Q: What does r2SCAN+rVV10 give for an α-In2Se3-type monolayer of GaInTe3 (Te-Ga-Te-In-Te from the bottom) (the polar form is the one with its fourfold metal below, lowest form kept from a search in a 1×1 cell, on the polar form's lattice, space group P3m1) (remark: not checked against measurements; only roughly relaxed, and may have returned to the polar or another known form)?
A: The magnitude of the electrostatic potential step across it is 0.98 V and the thickness between its outer atomic planes is 7.06 Å.

Q: What does DD-r2SCAN give for Al on Ge's site next to Ga on Ge's site in rutile GeO2 (space group P42/mnm) (in its lowest form at each charge) (remark: the pair may not be bound; not checked against measurements)?
A: The transition level above valence band (-1/-2) is 1.53 eV, the pressure coefficient of the transition level's height above the valence band (-1/-2) is 3 meV/GPa and the pressure coefficient of the transition level's depth below the conduction band (-1/-2) is 49 meV/GPa.

Task: estimate the DFT-r2SCAN result for rock salt ZnO with S on 4.17% of the anion sites (stress-free, Zn48O46S2 cell) (remark: not checked against measurements).
Answer: lattice constant a 4.306 Å

Q: What does r2SCAN+rVV10 give for Pd2/Ir(111) (lowest form found, unreacted with the surface) (remark: this method missed its lab check; this method wrongly makes the bulk metal magnetic)?
A: The energy per atom relative to the bulk metal is 0.34 eV.

Task: estimate the DD-RSH-CAM result for Si_{i} in triclinic Ge4S3Se (space group No. 2) (an ordered alloy) (remark: a lower state may be missing; this method missed its lab check).
Answer: transition level above valence band (+2/0) 0.82 eV, transition level below conduction band (+2/0) 0.75 eV, transition level above valence band (0/-2) 0.83 eV and transition level below conduction band (0/-2) 0.75 eV

Task: estimate the PBEsol on r2SCAN geometries result for vacancy-mediated Ag diffusion in hexagonal MoP (molybdenum phosphide) (space group No. 187) (on Mo's site, paired with a vacancy of Mo) (remark: not checked against measurements; a structure wasn't relaxed in its final electronic state).
Answer: solute-vacancy binding energy (positive if they attract) 0.24 eV

Q: What does DD-r2SCAN give for Se_{Si}–Te_{Si} in diamond cubic Si (net spin 1 μB at charge +1 and 0 μB at charge 0) (remark: depends on the cell's size; such values missed their lab check)?
A: The relaxation energy (charge +1, from the geometry of charge 0) is 0.01 eV, the Huang Rhys factor (charge +1, from the geometry of charge 0) is 0.91, the effective phonon energy (charge +1, along the +1/0 configuration coordinate) is 16 meV, the relaxation energy (charge 0, from the geometry of charge +1) is 0.01 eV, the Huang Rhys factor (charge 0, from the geometry of charge +1) is 0.89 and the effective phonon energy (charge 0, along the +1/0 configuration coordinate) is 15 meV.

Q: What does DD-PBE0 on HSE06 geometries give for F_{O}–Zr_{La} in A-type La2O3 (charge +1, spin 1/2, on the O site with 6 La at a mean 2.73 Å, about C1 symmetry, nucleus: O with 1 Zr at 2.16 Å and 3 La at 2.49 to 2.64 Å, 2.16 Å from the atom with the most spin)?
A: The isotropic ¹⁷O hyperfine coupling a is -14.4 MHz, the axial ¹⁷O hyperfine coupling b (A∥ = a + 2b) is -1.79 MHz, the quadrupole coupling eQVzz/h of ¹⁷O is -0.69 MHz and the net spin on the atom (in its Voronoi cell) is 0.020 electrons.

Task: estimate the rev-vdW-DF2 with spin-orbit coupling result for a 6-layer stack of BN in Ab Bc Ca Ab Bc Ab stacking (sites lettered from the bottom, anions in capitals) (remark: not checked against measurements).
Answer: share of the conduction band minimum on layer 5 from the bottom 46 % and share of the conduction band minimum on layer 6 from the bottom 6 %

Task: estimate the LAK on r2SCAN geometries result for Al-doped MgZnO2 (Pmc2₁), 12.5% Al_Mg, 2.6×10²¹ cm⁻³ (ordered alloy, periodic array of neutral dopants, at the undoped r2SCAN lattice, no spin-orbit coupling) (remark: the same calculation in HSE06 missed its lab check).
Answer: calculated change in the band gap (undoped host with as many electrons in jellium) -0.029 eV, rise of the absorption edge (undoped host with as many electrons in jellium) 1.556 eV, optical effective mass (undoped host with as many electrons in jellium) 0.595 m_e and unscreened plasma energy (undoped host with as many electrons in jellium) 2.48 eV

Task: estimate the PBEsol with a finer k-mesh on r2SCAN+rVV10 geometries result for a ferroelectric Pca2_1 Hf0.5Zr0.5O2(001) film sandwiched between O-terminated IrO2(100) electrodes under short-circuit conditions (8 cation planes thick, ordered alloy, rutile IrO2 strained to fit the film, abrupt single-domain model, polarization counted from cubic fluorite, with 1/2 O removed and 1/2 F added for each outermost cation at its top interface, at the bottom electrode) (remark: the same calculation in r2SCAN+rVV10 missed its lab check; an electrode reconstructed; includes any change in the interface's bonding).
Answer: change in the electron barrier on polarization switching (pointing away from the electrode minus toward it) 1.92 eV

Task: estimate the HISS result for Ge on Al's site in zinc-blende AlAs (space group F-43m) (net spin 0 μB at charge +1 and 1 μB at charge 0) (remark: such barriers missed their lab check, and real ones can be far lower).
Answer: classical capture barrier from the configuration-coordinate curves (electron capture at charge +1) 0.00 eV and Marcus capture barrier (electron capture at charge +1) 0.00 eV